First-principles data

Calculations on Hf replacing Zn, plus added H, near the interface of an amorphous HfO2 layer on amorphous InGaZn4O7 (2.1 Å from interface 1 on the amorphous InGaZn4O7 side) with DFT-HSE06 (remark: one site in one model; shallow levels aren't counted) yield a stable defect charge from VBM to CBM of amorphous InGaZn4O7 of 3 e.